compound, space group, method, formation energy [eV per atom]
K2OsBr6, P21/c, r2SCAN+rVV10, -1.05
Na₄EuSi₂Te₆, "C2, No. 5", PBE, -0.78
BeCo₄O₅, "I4̄m2, No. 119", r2SCAN+U, -1.52
GaAl3O6, P2, PBE, -2.67